Computed values

r2SCAN+rVV10 predicts that monoclinic thallium(I) oxalate [#14] has a rms displacement at 298 K (Tl, a) of 0.145 Å, a rms displacement at 298 K (Tl, b) of 0.153 Å, a rms displacement at 298 K (Tl, c) of 0.157 Å, a rms displacement at 298 K (C, a) of 0.146 Å, a rms displacement at 298 K (C, b) of 0.129 Å and a rms displacement at 298 K (C, c) of 0.130 Å.

r2SCAN gives orthorhombic zinc diselenite [#60] a rms displacement at 298 K (Zn, a) of 0.101 Å, a rms displacement at 298 K (Zn, b) of 0.094 Å, a rms displacement at 298 K (Zn, c) of 0.090 Å, a rms displacement at 298 K (Se, a) of 0.081 Å, a rms displacement at 298 K (Se, b) of 0.085 Å and a rms displacement at 298 K (Se, c) of 0.095 Å.

r2SCAN+U gives β-lithium iron phosphate a rms displacement at 298 K (P, a) of 0.064 Å, a rms displacement at 298 K (P, b) of 0.062 Å, a rms displacement at 298 K (P, c) of 0.069 Å, a rms displacement at 298 K (O, a) of 0.088 Å, a rms displacement at 298 K (O, b) of 0.082 Å and a rms displacement at 298 K (O, c) of 0.083 Å.

r2SCAN+rVV10 predicts that monoclinic Al1 Te2 Y1 [#6] has a rms displacement at 298 K (Y, a) of 0.083 Å, a rms displacement at 298 K (Y, b) of 0.086 Å, a rms displacement at 298 K (Y, c) of 0.091 Å, a rms displacement at 298 K (Al, a) of 0.136 Å, a rms displacement at 298 K (Al, b) of 0.097 Å and a rms displacement at 298 K (Al, c) of 0.096 Å.

r2SCAN+U gives FeAu3O6 [C2/m] a rms displacement at 298 K (Fe, a) of 0.072 Å, a rms displacement at 298 K (Fe, b) of 0.066 Å, a rms displacement at 298 K (Fe, c) of 0.081 Å, a rms displacement at 298 K (Au, a) of 0.068 Å, a rms displacement at 298 K (Au, b) of 0.060 Å and a rms displacement at 298 K (Au, c) of 0.072 Å.

r2SCAN+U gives monoclinic Ba1 Ni1 O6 Se2 [#15] a rms displacement at 298 K (Se, a) of 0.113 Å, a rms displacement at 298 K (Se, b) of 0.093 Å, a rms displacement at 298 K (Se, c) of 0.092 Å, a rms displacement at 298 K (O, a) of 0.147 Å, a rms displacement at 298 K (O, b) of 0.123 Å and a rms displacement at 298 K (O, c) of 0.116 Å.

r2SCAN predicts that L-LiTa$_3$O$_8$ has a rms displacement at 298 K (O, a) of 0.078 Å, a rms displacement at 298 K (O, b) of 0.075 Å and a rms displacement at 298 K (O, c) of 0.078 Å.

r2SCAN predicts that monoclinic Na3 O4 Ru1 [#12] has a rms displacement at 298 K (O, a) of 0.083 Å, a rms displacement at 298 K (O, b) of 0.080 Å and a rms displacement at 298 K (O, c) of 0.083 Å.

r2SCAN gives orthorhombic B2 Ba1 Be2 O6 [#70] a rms displacement at 298 K (Ba, a) of 0.100 Å, a rms displacement at 298 K (Ba, b) of 0.094 Å, a rms displacement at 298 K (Ba, c) of 0.082 Å, a rms displacement at 298 K (Be, a) of 0.096 Å, a rms displacement at 298 K (Be, b) of 0.082 Å and a rms displacement at 298 K (Be, c) of 0.073 Å.

r2SCAN predicts that monoclinic La2 Mo1 O8 Si1 [#14] has a rms displacement at 298 K (La, a) of 0.083 Å, a rms displacement at 298 K (La, b) of 0.069 Å, a rms displacement at 298 K (La, c) of 0.082 Å, a rms displacement at 298 K (Mo, a) of 0.071 Å, a rms displacement at 298 K (Mo, b) of 0.094 Å and a rms displacement at 298 K (Mo, c) of 0.069 Å.

r2SCAN gives monoclinic silicon pyrophosphate [#14] a rms displacement at 298 K (Si, a) of 0.051 Å, a rms displacement at 298 K (Si, b) of 0.057 Å, a rms displacement at 298 K (Si, c) of 0.055 Å, a rms displacement at 298 K (P, a) of 0.049 Å, a rms displacement at 298 K (P, b) of 0.051 Å and a rms displacement at 298 K (P, c) of 0.050 Å.

r2SCAN+rVV10 gives NiPt2Se6 [C2/m] a rms displacement at 298 K (Se, a) of 0.099 Å, a rms displacement at 298 K (Se, b) of 0.086 Å and a rms displacement at 298 K (Se, c) of 0.094 Å.

r2SCAN predicts that orthorhombic Hg1 O4 Zn3 [#31] has a rms displacement at 298 K (Hg, a) of 0.121 Å, a rms displacement at 298 K (Hg, b) of 0.122 Å, a rms displacement at 298 K (Hg, c) of 0.119 Å, a rms displacement at 298 K (Zn, a) of 0.095 Å, a rms displacement at 298 K (Zn, b) of 0.096 Å and a rms displacement at 298 K (Zn, c) of 0.095 Å.

r2SCAN gives Ca2YSbO6 [R-3] a rms displacement at 298 K (O, c) of 0.099 Å and a rms displacement at 298 K (O, perpendicular to c) of 0.086 Å.

r2SCAN+rVV10 predicts that monoclinic CaSeO$_4$·2H$_2$O [#15] has a rms displacement at 298 K (Ca, a) of 0.098 Å, a rms displacement at 298 K (Ca, b) of 0.108 Å, a rms displacement at 298 K (Ca, c) of 0.107 Å, a rms displacement at 298 K (H, a) of 0.227 Å, a rms displacement at 298 K (H, b) of 0.170 Å and a rms displacement at 298 K (H, c) of 0.181 Å.

r2SCAN gives orthorhombic As1 Ho1 Se1 [#62] a rms displacement at 298 K (Se, a) of 0.081 Å, a rms displacement at 298 K (Se, b) of 0.072 Å and a rms displacement at 298 K (Se, c) of 0.072 Å.